DFT results

Compound; Space group; Case; Functional; Result
trigonal ordered Mg₀.₅Zn₀.₅O; No. 156; +0.75% (112̄0) biaxial strain; PET-MAD-S 1.6 (machine-learned potential); "energy relative to the unstrained cell 0.742 meV/atom; mean in-plane stress, positive in tension 1.359 GPa"
monoclinic Hf₂Ta₃NbC₆; No. 6; -; DFT-r2SCAN; volume 11.5 Å³ per atom